Computed values

1. Ba₂AuGeSi₂ (Fmmm): r2SCAN meta-GGA per-atom electron population of the occupied Ge(4p) states 3.5, normalized first moment of the occupied Ge 4p projected density of states about EF -2.74 eV, per-atom electron population of the occupied Si(3p) states 3.4, normalized first moment of the occupied Si 3p projected density of states about EF -2.88 eV
2. HfZrC (P3m1): r2SCAN meta-GGA per-atom electron population of the occupied Hf(5d) states 2.9, normalized first moment of the occupied Hf 5d projected density of states about EF -2.22 eV, per-atom electron population of the occupied Zr(4d) states 2.9, normalized first moment of the occupied Zr 4d projected density of states about EF -2.10 eV, per-atom electron population of the occupied C(2p) states 3.3, normalized first moment of the occupied C 2p projected density of states about EF -3.31 eV
3. Sr₃CaZn (C2/m): r2SCAN meta-GGA per-atom electron population of the occupied Zn(3d) states 10, normalized first moment of the occupied Zn 3d projected density of states about EF -7.40 eV
4. La₄GeS₃ (R-3m): r2SCAN+rVV10 per-atom electron population of the occupied La(5d) states 2.0, per-atom electron population of the occupied La(4f) states 0.2, normalized first moment of the occupied La 4f projected density of states about EF -2.16 eV, per-atom electron population of the occupied Ge(4s) states 1.3, normalized first moment of the occupied Ge 4s projected density of states about EF -7.31 eV, per-atom electron population of the occupied Ge(4p) states 3.0